DFT results

HSE06 gives Cs3Pb4CuF12 (Immm) a net spin moment of 0.00 μB/atom.

r²SCAN gives NaCdZn2AlSe5 (P212121, orthorhombic) a bulk modulus B of 45 GPa.

HSE06 predicts that GdMg3(BF4)8 (P-1, triclinic) has a theoretical energy gap of 2.16 eV.

r²SCAN predicts that SbAsSeS2 (P21) has a high-frequency dielectric constant ε∞ (r2SCAN) of 7.97.

HSE06 gives Gd2MgHfO6 (Ibca, orthorhombic) a theoretical smallest valence-to-conduction band separation at the same k-point of 5.13 eV.

r²SCAN predicts that the (211) face of Sc4Ir7As6 (Im-3m, cubic) has a surface energy γ of 1.13 J m⁻².

r²SCAN gives MoFe6Sb4 (I4mm, tetragonal) a maximum local moment m_max of 2.92 μ_B, a magnetic polarization J of 0.94 T, an unsigned degree of spin polarisation at EF of 20 % and an energy by which FM order is favored over the best competing order of 13 meV per magnetic atom.

HSE06 predicts that ThOs4Sb12 (Im-3) has a theoretical energy gap of 0.77 eV.